| Formula | Case | Theory | Remark | Result |
|---|---|---|---|---|
| amorphous SiO2 with 4.1 OH per nm² | reaction C4H12NSi* + H2 → C4H13NSi + H* at a full inhibitor layer of bis(dimethylamino)dimethylsilane (bound by SiMe2(NMe2)2 + H* → SiC4H12N* + C2H7N; 2.1 per nm²), 1.45 nm² cell, gas at 10 Pa | transition-state theory on rev-vdW-DF2//r²SCAN+rVV10 | r2SCAN+rVV10 missed its lab check on layers' densities and losses; one patch of a glass that a learned potential made; the slab has a lower form | Arrhenius activation energy referenced to the adsorbed state at 250 °C 2.43 eV; base-10 logarithm of the unimolecular rate constant from the adsorbed state in s⁻¹ at 250 °C -12.1; log10(k_−1/s⁻¹) for the reverse step at 250 °C -1.5; E_A (Arrhenius) for volatile product desorption at 250 °C 0.53 eV; decadic logarithm of the rate constant for release of the gaseous product from the surface in s⁻¹ at 250 °C 11.9; log10 of the reaction probability at 250 °C -25.9 |
| amorphous Si3N4 with surface densities of 4.3 NH2 and 4.3 NH per nm² | reaction N-H* + Ru(cymene)(chd) → N-Ru(cymene)(chd·H)* (Ru(cymene)(chd) = (1,3-cyclohexadiene)(p-cymene)ruthenium), cell footprint 1.16 nm², gas pressure set to 10 Pa | transition-state theory on ωB97M-V//r²SCAN+rVV10 | r2SCAN+rVV10 missed its lab check on sticking probabilities; a lower path may exist; crowded by its periodic images; its edge-sharing tetrahedra may be unusually reactive; one patch of a glass that a learned potential made; the slab has a lower form | Arrhenius activation energy referenced to the adsorbed state at 250 °C 1.99 eV; base-10 logarithm of the unimolecular rate constant from the adsorbed state in s⁻¹ at 250 °C -5.6; log10(k_−1/s⁻¹) for the reverse step at 250 °C 5.6; log10 of the site-normalized forward reaction rate in s⁻¹ at 250 °C, treating the reaction as irreversible -9.5 |